Computed values

- hydroxylated α-cristobalite SiO<sub>2</sub>(101) (4.9 OH/nm², single silanols), etch step (*O)3SiF + HCl(g) + NH3(g) → (*O)2SiClF + *OH + NH3(g) (HCl breaking the Si-O back bond, with NH3 as the proton's relay), simulation cell of 1.63 nm²: HSE06-D3(BJ)//r2SCAN+rVV10 with a ωB97M-V cluster correction (remark: not checked against measurements; the product is barely a minimum) reaction energy from separated reactants to adsorbed products 0.21 eV
- hydroxylated α-Al<sub>2</sub>O<sub>3</sub>(0001) surface with 5.1 terminal and 5.1 bridging OH groups per nm², C atom (bonded to 2 C and N) of intact adsorbed aniline, adsorbed at a surface density of 0.73 × 10¹⁴ per cm²: PBEsol ΔSCF on r2SCAN+rVV10 geometries (remark: not checked against measurements; at best metastable, as a reacted form is lower; a bond of the surface opens) ΔBE(C 1s) vs. C bonded to N and 2 C in C6H5NH2(g) 0.79 eV
- the reaction CH3CH2CH3* → CH3CH2CH2* + H* on Si/Ti-terminated Ti5Si3(0001): harmonic transition-state theory on optB88-vdW//rev-vdW-DF2 (remark: the same calculation in rev-vdW-DF2 missed its lab check on barriers; the program warned about an electronic state) base-10 logarithm of the forward reaction rate constant in s⁻¹ at 200 °C 9.4, base-10 logarithm of the forward reaction rate constant in s⁻¹ at 300 °C 10.0, base-10 logarithm of the forward reaction rate constant in s⁻¹ at 400 °C 10.3, log10 k<sub>b</sub> (s⁻¹ per site, unit coverages) at 300 °C -5.8, log10 of the reaction probability per gas-surface collision at 300 °C -2.2
- O-vacancy defect near the HfO<sub>2</sub>(100) (orthorhombic)/Al<sub>2</sub>O<sub>3</sub> (amorphous) interface, 5.1 Å into the amorphous Al2O3 from interface 2, at a site bonded to 3 Al, Fermi level at the VBM of orthorhombic HfO2, against O2 molecules: r2SCAN (remark: one site in one model; not checked against measurements) defect formation energy E<sub>f</sub> for q = +1 4.18 eV, defect formation energy E<sub>f</sub> for q = 0 6.71 eV
- the reaction CHCHO* → HCO* + CH* on Ir(100): harmonic transition-state theory on RPBE//rev-vdW-DF2 base-10 logarithm of the forward reaction rate constant in s⁻¹ at 200 °C 4.3, base-10 logarithm of the forward reaction rate constant in s⁻¹ at 300 °C 5.9, base-10 logarithm of the forward reaction rate constant in s⁻¹ at 400 °C 7.0, log10 k<sub>b</sub> (s⁻¹ per site, unit coverages) at 300 °C -0.1
- AlH(CH<sub>3</sub>)<sub>2</sub> surface species on a Ni<sub>2</sub>Al<sub>3</sub>(10-11) slab with aluminum termination: optB88-vdW//rev-vdW-DF2 (remark: the same calculation in rev-vdW-DF2 missed its lab check) adsorption energy (negative values indicate binding) -1.90 eV, reaction energy of formation from solid aluminum, gaseous CH<sub>4</sub> and gaseous H<sub>2</sub> -0.29 eV
- ordered Hf<sub>0.5</sub>Zr<sub>0.5</sub>O<sub>2</sub> (Pc), pair made of an Al atom occupying a Hf lattice site and an Al atom occupying a Hf lattice site, polar orthorhombic phase, Hf and Zr in alternate (001) planes, charge -1, spin 1/2, about C1 symmetry, nucleus: O with 1 Al at 2.03 Å, 1 Hf at 2.05 Å, 1 Zr at 2.18 Å and 1 O at 2.24 Å, 2.24 Å from the atom with the most spin: HSE06 (remark: this charge is never the stable one) smallest-magnitude principal value of the ¹⁷O hyperfine tensor -24.6 MHz, principal component of A(¹⁷O) with the second-largest magnitude -25.5 MHz, largest-magnitude principal value of the ¹⁷O hyperfine tensor -141 MHz, core-polarization contribution to the ¹⁷O isotropic hyperfine coupling constant 32.9 MHz
- corundum-type gallium sesquioxide, Pd at an interstitial site: G₀W₀@r2SCAN + r2SCAN relaxation energies (remark: a lower state may be missing; less sure for a partly filled d or f shell; a charge may not be stable; the host's gap may be too narrow; not converged with the cell's size; not checked against measurements) trap level E<sub>t</sub> − E<sub>v</sub> (+/0) 3.79 eV
- Mo(110) with 0.5 ML O in threefold hollows, (2×1), band of the wag of NH2 bonded to two Mo (one mode per cell) at the reacting site after the step NH3 → NH2* + H* (NH3 dissociates at a bond to H), in-plane cell area of 1.1 nm²: PBEsol (remark: not checked against measurements; the product may have lower forms) IR band intensity per simulation cell (electric field along the surface normal) 0.1 km/mol
- amorphous In-Ga oxide (In:Ga = 1:5), O atom (bonded to 3 Ga; 3.24 Å from the defect) at an O vacancy (charge +2; the missing O was bonded to 3 Ga; nearest metals Ga at 1.6 Å, Ga at 2.4 Å, Ga at 3.1 Å, In at 3.3 Å and Ga at 3.6 Å): r2SCAN (remark: not checked against measurements; a learned potential made the glass; includes a lasting rearrangement of the glass; without the cell's charged background, about 0.2 eV higher per unit of positive charge; with the core hole its sign may differ) initial-state ΔBE(O 1s) vs. the O mean in the defect-free film 0.83 eV, O 1s binding energy shift in the initial-state approximation, relative to the same atom without the defect -0.11 eV
- amorphous-phase InGaZnO<sub>4</sub>, Ga atom (bonded to 4 O; 3.11 Å from the defect) at interstitial H (charge -1; as H on metal; nearest metals In at 1.8 Å, In at 2.2 Å, Zn at 2.4 Å, Ga at 3.1 Å and Ga at 3.3 Å): HSE06 on r2SCAN geometries (remark: such values missed their lab check; a learned potential made the glass; usually not the lowest form at this charge; includes a lasting rearrangement of the glass) ⁷¹Ga quadrupole coupling constant (C_Q) -18.8 MHz
- c-boron nitride, Cr atom occupying a B lattice site, charge +1, spin 1, about Td symmetry, nucleus: Cr with 4 N at 1.77 Å, part of the defect and with the most spin: PBEsol on HSE06 geometries (remark: transition-metal guests' couplings missed their lab check; the orbital term is left out, and may be large) isotropic component of the chromium-53 hyperfine tensor 16.5 MHz, anisotropic hyperfine constant b of ⁵³Cr (A∥ = a + 2b) 0.00 MHz
- (2×1)-reconstructed Si(100) surface with each dimer capped by one OH and one H and all OH on the same side of the row, band of the Si-O stretch of O bonded to Mo and Si (mixed with the antisymmetric Mo-O stretch of O bonded to Mo and Si; the lower in wavenumber of 2 such; one mode per cell) at the reacting site after the step O-H* + O-MoO2Cl* → (O)2MoO2* + HCl (earlier: MoO2Cl2 binds at O-H and loses Cl as HCl), in-plane cell area of 1.2 nm²: r2SCAN+rVV10 (remark: the product may have lower forms) ν̃_harm 768 cm^-1, ω<sub>harm</sub> (D in place of H) 768 cm^-1
- silver impurity at the CSL Σ3 (112)[1-10] symmetric tilt boundary in face-centred cubic rhodium, 1 solute atom per 0.71 nm²: RPBE (remark: the same calculation in r2SCAN missed its lab check) minimum segregation energy over all sites, relative to a substitutional site in bulk Rh (negative if bound) -0.36 eV
- the aqueous cleavage of the Si-O bond of Si(OH)3-OSiH3 (a cluster model of SiO2) by H3PO4, no further explicit waters, etchant at 1 mol/L, associative path: DLPNO-CCSD(T)/CBS//B3LYP-D4 plus ωB97M-V/SMD solvation (remark: this method missed its lab check; in ωB97M-V/SMD it lies below a neighboring minimum, so is no barrier from that side) ΔG of TS2 vs. separated reactants (Si–O cleavage, 25 °C) 61.1 kJ/mol
- gaseous RuH(dmbd)(SH)(CO)2, dmbd: 2,3-dimethylbutadiene: ωB97X-D3(BJ) (remark: a species has a lower, rearranged form) magnitude of the dipole moment 5.30 D
- CoCp2 adsorbed on bare rutile TiO2(110), non-dissociative adsorption, θ = 0.87 nm⁻²: rev-vdW-DF2//r2SCAN+rVV10 (remark: not checked against measurements; the gap nearly closes, so it's sensitive to the cell and method; depends on the slab's thickness) E<sub>ads</sub> (negative for stable adsorption) -1.48 eV
- diamond (carbon), substitutional S atom, charge -1, spin 1/2, about C2v symmetry, nucleus: S with 4 C at 1.71 to 1.80 Å, part of the defect and with the most spin: DD-PBE0 on HSE06 geometries (remark: probably depends on the cell's size) ³³S NQCC 13.1 MHz, Voronoi spin population of the atom 0.256 electrons
- otherwise clean Si(001)-2×1 with a top layer of Ge, reaction AsH* → As* + H* (decomposition of an adsorbed fragment; the group's H moves to a surface Ge atom that is bonded to its site) bridging neighbouring atoms of two dimers in one row (Ge and Ge), in-plane supercell area of 2.36 nm²: r2SCAN+rVV10 (remark: this method missed its lab check on barriers) activation energy E<sub>a</sub> 0.95 eV, reverse barrier 0.68 eV
- [CH3][N]1[SiH2]2[N]([CH3])[C]12[CH3] adsorbed on Ni/Si-terminated NiSi(010) (axes b < a < c): rev-vdW-DF2 (remark: a bond is so stretched that an adsorbate may be little more than its pieces; some starts fell apart, so it may be short-lived) minimum bond length from adsorbed-species nitrogen to surface silicon 1.87 Å, minimum bond length from adsorbed-species silicon to surface nickel 2.25 Å, minimum bond length from adsorbed-species hydrogen to surface nickel 1.58 Å, minimum bond length from adsorbed-species carbon to surface silicon 2.04 Å, largest C-N bond length inside the adsorbate 1.53 Å, largest N-Si bond length inside the adsorbate 1.99 Å
- Si–O bond cleavage in SiF<sub>3</sub>-OSiF<sub>3</sub> (a cluster model of SiO<sub>2</sub>) by HF<sub>2</sub>⁻ in aqueous solution, 3 added explicit waters, c(etchant) = 1 mol/L, along the associative path: ωB97M-V/SMD//B3LYP-D4 (remark: this method missed its lab check; no saddle was found, so a constrained structure stands in for it) ΔE<sub>elec</sub> of TS1 (Si-F formation) vs. separated reactants -37.3 kJ/mol
- polar orthorhombic hafnium(IV) oxide (Pca2<sub>1</sub>), pair made of a Ta atom occupying a Hf lattice site and a C atom occupying an O lattice site, charge 0, spin 1/2, on the O site with 3 Hf at a mean 2.10 Å, about C1 symmetry, nucleus: O with 3 Hf at 2.04 to 2.14 Å, 2.73 Å from the atom with the most spin: HSE06 (remark: this charge is never the stable one; the electron may be partly the host's own) N<sub>p</sub>↑ − N<sub>p</sub>↓ in the atom's PAW sphere 0.028 electrons
- cubic CuZn (Pm-3m), tensile axis ∥ [111], all other σ<sub>ij</sub> = 0: r2SCAN (remark: past the first instability in r2SCAN) true tensile stress at 20% strain 15.9 GPa
- Mo<sub>3</sub>Si(110) surface reaction SiH<sub>2</sub>Cl<sub>2</sub>* → SiH<sub>2</sub>Cl* + Cl* (Si-terminated slab, 8.9 at./nm² of preadsorbed Si), in-plane cell area 1.35 nm²: rev-vdW-DF2 (remark: not checked against measurements) ΔE<sub>rxn</sub> (species adsorbed separately) -0.89 eV
- an N vacancy near the interface of pseudomorphic Al0.5Ga0.5N on GaN(0001), 3.5 Å into the Al0.5Ga0.5N from interface 1, the Ga face, (0001), of GaN against Al0.5Ga0.5N, at a site bonded to 2 Al + 2 Ga: HSE06 (remark: one site in one model; a metastable level; this method missed its lab check) E<sub>t</sub> − E<sub>v</sub> (+3/+2), GaN 0.73 eV, CTL (+3/+2) depth below the GaN CBM 2.48 eV, E<sub>t</sub> − E<sub>v</sub> (+3/+2), Al<sub>0.5</sub>Ga<sub>0.5</sub>N 1.02 eV, CTL (+3/+2) depth below the Al<sub>0.5</sub>Ga<sub>0.5</sub>N CBM 3.13 eV, E<sub>t</sub> − E<sub>v</sub> (+2/+1), GaN 0.54 eV, CTL (+2/+1) depth below the GaN CBM 2.67 eV
- one In atom on suspended monolayer 1H-MoS<sub>2</sub> where the two S atoms of one column are both exchanged for O: rev-vdW-DF2 on r2SCAN+rVV10 geometries (remark: the same calculation in r2SCAN+rVV10 missed its lab check) E<sub>sheet</sub> + E<sub>free</sub> atom − E<sub>sheet</sub>+atom at the most stable site 1.67 eV, saddle-point energy for permeation relative to the free atom 5.09 eV, most favorable site energy, adatom on the perfect sheet as reference -0.40 eV, relative energy of the pass-through transition state (zero: adatom on pristine sheet) 6.36 eV
- cubic OsAl (Pm-3m), Ir atom occupying an Os lattice site: r2SCAN (remark: not checked against measurements) dissolution energy of Ir with elemental bulk Ir and Os as reference states -1.34 eV
- amorphous ternary oxide containing indium and gallium in a mole ratio of 1 to 2, O atom (bonded to 1 In and 2 Ga; 3.50 Å from the defect) at an O vacancy (charge +2; the missing O was bonded to 3 Ga; nearest metals Ga at 2.1 Å, Ga at 2.4 Å, Ga at 2.5 Å, In at 3.2 Å and Ga at 3.3 Å): r2SCAN (remark: not checked against measurements; a learned potential made the glass; without the cell's charged background, about 0.2 eV higher per unit of positive charge; with the core hole its sign may differ) initial-state ΔBE(O 1s) vs. the O mean in the defect-free film 0.23 eV, O 1s binding energy shift in the initial-state approximation, relative to the same atom without the defect -0.06 eV
- the gas-phase protolysis MoOCl2F2 + HF → MoOClF3 + HCl: ωB97X-D3(BJ) Δ‡S at 298 K and 1 bar (singlet PES, referenced to separated reactants) -147.1 J/(mol K), ΔZPE‡ (singlet, relative to separated reactants) -1.8 kJ/mol
- wurtzite aluminium nitride, Ir atom occupying an Al lattice site, charge -2, spin 1, about C3v symmetry, nucleus: N with 4 Al at 1.87 to 1.92 Å, 3.44 Å from the atom with the most spin, mean of 6 alike: HSE06 ¹⁴N isotropic hyperfine coupling constant 0.82 MHz, dipolar hyperfine coupling T of ¹⁴N (A∥ = A<sub>iso</sub> + 2T) 0.28 MHz, ¹⁴N nuclear quadrupole coupling constant -0.15 MHz, η<sub>Q</sub> 0.23, Voronoi spin population of the atom 0.010 electrons, spin-up minus spin-down s occupation in the atom's PAW sphere 0.001 electrons
- cubic Mo<sub>3</sub>Al (Pm-3n), unsupported nanowire of diameter 0.97 nm with its axis along [100], made, 24 atoms per unit cell, composition Al<sub>6</sub>Mo<sub>18</sub>, T = 300 K, transport along the wire axis: RPBE on rescaled r2SCAN geometries (remark: not checked against measurements; functionals differ widely on its moments) ballistic conductance for a Fermi level shift of -0.2 eV 6.03 G₀, ballistic conductance for a Fermi level shift of -0.1 eV 5.66 G₀, ballistic conductance for a Fermi level shift of +0.1 eV 5.67 G₀, ballistic conductance for a Fermi level shift of +0.2 eV 6.64 G₀
- cubic cadmium(II) telluride, Ru atom occupying a Cd lattice site, charge +2, atom: Te with 1 Ru at 2.55 Å and 3 Cd at 2.98 Å, 2.6 Å from the defect: r2SCAN ΔSCF (remark: such values missed their lab check, which had only other elements; less sure, as charge may have moved towards the hole) Te 3d core-level shift (CLS) referenced to the ideal bulk crystal 0.87 eV, screening contribution to the Te 3d binding-energy shift with respect to the pristine crystal -0.28 eV